Compound, Space group, Case, Theory, Remark, Result
Ti5Pb, P2/m, -, r2SCAN, -, density of electronic states g(E) within roughly 0.4 eV on either side of the Fermi level 1.128 states/eV per atom; Γ-point frequency of the computational cell's topmost phonon branch 282.2 cm-1
PNO2Br6, C2/m, -, rVV10, doubtful; without LO-TO splitting, highest Γ-point phonon frequency 2206 cm-1
HfAuIn, Cmcm, -, PET-MAD-S 1.6 (machine-learned potential), -, K0 90 GPa
RbGaTe2, I4/mcm, -, CAM-B3LYP, -, calculated VBM–CBM gap 4.23 eV
CaY2SnO6, R3, "(10-10) biaxial strain, ε = +1.5%", GW (G0W0@PBE), -, calculated minimum direct band gap 5.271 eV
GaAl3N3P, P3m1, -, r2SCAN, -, density of electronic states g(E) within roughly 0.2 eV on either side of the Fermi level 0.132 states/eV per atom
VP4, C2/c, -2.4% biaxial strain in the (100) plane, HSE06, -, calculated VBM–CBM gap 0.00 eV
MgHg4SeTe4, Imm2, P = 2 GPa, r2SCAN, without LO-TO splitting, highest Γ-point phonon frequency 288 cm-1
MgLa2Y, P4mm, -0.8% biaxial strain in the (001) plane, r2SCAN, -, out-of-plane strain ε⊥ for the (001) orientation 1.238 %
TiSe, Pm-3m, -, HSE06, -, calculated VBM–CBM gap 0.00 eV
Ca2CdTe3, P-3m1, -, PET-MAD-S 1.6 (machine-learned potential), -, Voigt–Reuss–Hill shear modulus 21.47 GPa; VRH Young's modulus 55.38 GPa; C11 70.94 GPa; C12 31.12 GPa; C13 29.76 GPa; C33 71.57 GPa
Ca6ZrSe8, Fm-3m, "(001) biaxial strain, ε = -0.75%", PET-MAD-S 1.6 (machine-learned potential), -, wavenumber of the lowest-lying optical phonon at the Brillouin zone centre (negative if imaginary) 70.18 cm-1
WMoPt2, P4/mmm, lattice parameters set to WMoRh2 values, PET-OMat-S (machine-learned potential), without LO-TO splitting, highest Γ-point phonon frequency 233 cm-1
Ga2Al5P7, Imm2, -, PET-OMat-S (machine-learned potential), -, Voigt–Reuss–Hill shear modulus 48.15 GPa; VRH Young's modulus 120.3 GPa; polycrystalline Poisson's ratio ν (Hill average) 0.249; calculated Vickers hardness (empirical relation) 7.270 GPa; vL (polycrystal) 7.188 km/s; S-wave velocity of the polycrystalline material 4.154 km/s
BaPdO3, P63mc, -, LDA, -, average electron effective mass 1.32 mₑ
Sc2PSe, P4/mmm, -, TPSS, -, density of electronic states g(E) within roughly 0.2 eV on either side of the Fermi level 0.375 states/eV per atom; average Fermi velocity 6.526 10⁵ m/s